Simulation summary

| compound | space group | system | theory | work function [eV] |
|---|---|---|---|---|
| (310) HfNi surface | Pnma, no. 62 | ISPIN = 1 | r2SCAN | 3.9 |
| (01-12) Ti<sub>2</sub>W surface | P-3m1, no. 164 | - | r2SCAN | 3.9 |
| (331) ScRh<sub>2</sub>Ga surface | Fm-3m, no. 225 | - | r2SCAN | 3.8 |
| Pd5Au4Sn | P4/m | (310) surface | r2SCAN | 5.0 |
| (112) α-ThSi2-type lanthanum disilicide surface | - | - | r2SCAN | 3.7 |
| (111) TaW<sub>2</sub>Pd surface | P4<sub>2</sub>/mmc, no. 131 | - | r2SCAN | 4.2 |
| (02-21) Ni<sub>2</sub>Ga<sub>3</sub> surface | P-3m1, no. 164 | ISPIN = 1 | r2SCAN | 4.4 |
| (001) LiZrNbN<sub>3</sub> surface | Cmcm, no. 63 | - | PBEsol | 3.2 |
| (010) Hf<sub>3</sub>NiPt<sub>2</sub> surface | C2/c, no. 15 | ISPIN = 1 | r2SCAN | 4.0 |
| Sc5Bi3 | P63/mcm | (10-12) surface | r2SCAN+rVV10 | 3.7 |
| (103) Ag<sub>4</sub>Zn<sub>3</sub> surface | I4/mmm, no. 139 | - | r2SCAN | 4.2 |
| (211) L12 Pt<sub>3</sub>In surface | Pm-3m, no. 221 | - | r2SCAN | 4.8 |